alpha-cristobalite SiO2 (101) surface carrying 4.9 × 10¹⁴ single silanols/cm², band of the O-C stretch of CH3 bonded to O (mixed with the skeletal bend at Hf bonded to five O; the 3rd highest in wavenumber of 3 such; one mode per cell) at the reacting site after the step O-H* + Hf(OMe)4 → O-Hf(OMe)3* + MeOH, 1.6 nm² cell; rev-vdW-DF2 (remark: such values missed their lab check in r2SCAN+rVV10; the product may have lower forms); band position (harmonic approximation) 1032 1/cm
diamond cubic silicon, pair made of S on a lattice site and H in an interstitial position, charge +1, C3v symmetry, local vibrational mode: the highest of 2, mainly a stretch of Si-H; PBEsol at r2SCAN's lattice; harmonic wavenumber for a supercell of 64 lattice sites with single-k-point sampling 1795 1/cm